Computed values

## TaWCrC [P-3m1], -2.4% uniaxial strain along [0001]
r²SCAN results
density of states within about 0.2 eV of the Fermi level: 0.705 states/eV per atom

## orthorhombic platinum digermanide [Pnnm]
LDA results
density of states within about 0.2 eV of the Fermi level: 0.376 states/eV per atom

## rhombohedral antimony
LDA results
remark: doubtful
density of states within about 0.2 eV of the Fermi level: 0.062 states/eV per atom

## PtIr3Si4 [P4mm]
PBE results
density of states within about 0.2 eV of the Fermi level: 0.547 states/eV per atom

## cubic yttrium zinc gallium carbide (Y6ZnGaC2) [Fm-3m]
PBEsol results
density of states within about 0.2 eV of the Fermi level: 1.175 states/eV per atom
Poisson's ratio (Hill average): 0.237
longitudinal speed of sound in a polycrystal: 5.318 km/s
transverse speed of sound in a polycrystal: 3.122 km/s
elastic Debye temperature: 365.9 K

## orthorhombic SbGa2P2As [Imm2]
r²SCAN results
density of states within about 0.2 eV of the Fermi level: 0.115 states/eV per atom

## hexagonal Ni3AgCuIn intermetallic [P-6m2], under 5 GPa pressure
PBEsol results
density of states within about 0.2 eV of the Fermi level: 0.619 states/eV per atom

## trigonal tungsten molybdenum chromium nitride (W2MoCrN4) [P-3m1]
r²SCAN results
remark: doubtful: the average over energy may be far from the value at the Fermi level itself, and can even change the other way
density of states within about 0.2 eV of the Fermi level: 0.435 states/eV per atom

## hexagonal chromium niobium sulfide (CrNbS4) [P-6m2]
optB88-vdW results
remark: doubtful
density of states within about 0.2 eV of the Fermi level: 0.502 states/eV per atom

## monoclinic copper thiophosphate [Pm], under biaxial strain of -1.6% in the (001) plane
r²SCAN results
density of states within about 0.2 eV of the Fermi level: 0.378 states/eV per atom
energy relative to the unstrained cell: 5.096 meV/atom
mean in-plane stress, positive in tension: -2.743 GPa

## hexagonal NbReS2Se2 [P-6m2]
r²SCAN results
density of states within about 0.2 eV of the Fermi level: 0.696 states/eV per atom

## ZrRuSi [P-62m], at 3 GPa
LDA results
density of states within about 0.2 eV of the Fermi level: 0.439 states/eV per atom

## monoclinic NbWAsP3 [Cm]
PBE results
density of states within about 0.2 eV of the Fermi level: 0.401 states/eV per atom

## tetragonal lanthanum yttrium titanium oxide (LaYTi2O6) [P4/mmm], using the LaYSc2O6 cell parameters
MS2 results
density of states within about 0.2 eV of the Fermi level: 0.471 states/eV per atom

## tetragonal CoNi2AgAl4 intermetallic [P4/mmm]
revTPSS results
density of states within about 0.2 eV of the Fermi level: 0.505 states/eV per atom

## cubic niobium aluminum arsenide (Nb6AlAs) [Pm-3]
WC results
density of states within about 0.2 eV of the Fermi level: 1.223 states/eV per atom